{"formula": "Bi2Ag3Cs3", "sg": "Cmcm, orthorhombic", "xc": "DFT (r2SCAN)", "computed bandgap energy [eV]": 0.72}
{"formula": "Te2SO7", "sg": "Pmn21", "xc": "HSE06+D3", "computed bandgap energy [eV]": 5.02}